{"formula": "HfCrAl4", "sg": "Pmma, No. 51", "xc": "r2SCAN meta-GGA", "states at the Fermi level [per eV per atom]": 0.39}
{"formula": "Er6Zn23", "sg": "Fm-3m", "xc": "r2SCAN meta-GGA", "states at the Fermi level [per eV per atom]": 0.30}
{"formula": "Cu7Zn4Al", "sg": "P-1, No. 2", "xc": "r2SCAN meta-GGA", "states at the Fermi level [per eV per atom]": 0.26}
{"formula": "MnNi2", "sg": "I41/amd", "xc": "r2SCAN meta-GGA", "states at the Fermi level [per eV per atom]": 0.51}
{"formula": "ScNiZn2", "sg": "Cmcm, No. 63", "xc": "r2SCAN meta-GGA", "states at the Fermi level [per eV per atom]": 0.53}
{"formula": "Gd2RuPt", "sg": "P4/mmm", "xc": "r2SCAN meta-GGA", "states at the Fermi level [per eV per atom]": 0.24}
{"formula": "BaNiCuZn", "sg": "R3m", "xc": "r2SCAN meta-GGA", "states at the Fermi level [per eV per atom]": 0.51}
{"formula": "MnIrO4", "sg": "I41md, No. 109", "xc": "r2SCAN+U", "states at the Fermi level [per eV per atom]": 0.31}
{"formula": "Sc3Ir4Al", "sg": "Pmmm", "xc": "r2SCAN meta-GGA", "states at the Fermi level [per eV per atom]": 0.089}
{"formula": "Zr3PdPt2ZnGa2", "sg": "Amm2, No. 38", "xc": "r2SCAN meta-GGA", "states at the Fermi level [per eV per atom]": 0.32}
{"formula": "CaScIn4O8", "sg": "R3m, No. 160", "xc": "r2SCAN meta-GGA", "states at the Fermi level [per eV per atom]": 0.13}
{"formula": "Sc12Cu5Bi", "sg": "Immm, No. 71", "xc": "r2SCAN meta-GGA", "states at the Fermi level [per eV per atom]": 0.70}
{"formula": "Ag3ReBr2Cl6", "sg": "C2/m", "xc": "r2SCAN+rVV10", "states at the Fermi level [per eV per atom]": 0.32}
{"formula": "ErNi4As2", "sg": "P42/mnm", "xc": "r2SCAN meta-GGA", "states at the Fermi level [per eV per atom]": 0.68}
{"formula": "Ca6BiO8", "sg": "Fm-3m, No. 225", "xc": "r2SCAN meta-GGA", "states at the Fermi level [per eV per atom]": 0.21}
{"formula": "Ca4Pt3Ag", "sg": "R-3m, No. 166", "xc": "r2SCAN meta-GGA", "states at the Fermi level [per eV per atom]": 0.22}